Computed values

At the HSE12s level, neutral Si_i in ordered Sr0.5Ca0.5ZnSi in #164 (supercell of 24 atoms) shows an electronic DOS in a window of about ±0.4 eV centered on the Fermi energy of 0.279 states/eV per atom.
According to hybrid DFT (HSE06), Zr4NiGa in #124 has an electronic DOS in a window of about ±0.4 eV centered on the Fermi energy of 0.891 states/eV per atom, a stiffness matrix element C11 of 109.5 GPa, a stiffness matrix element C12 of 172.0 GPa, a stiffness matrix element C13 of 84.18 GPa, a stiffness matrix element C33 of 160.8 GPa and a stiffness matrix element C44 of -14.33 GPa.
At the HSEsol level, ordered Hf0.25Zr0.75Co in #47 shows an electronic DOS in a window of about ±0.4 eV centered on the Fermi energy of 0.927 states/eV per atom.
According to r2SCAN+D3(BJ)-ATM, TaW3S8 in Imm2 has an electronic DOS in a window of about ±0.4 eV centered on the Fermi energy of 0.222 states/eV per atom.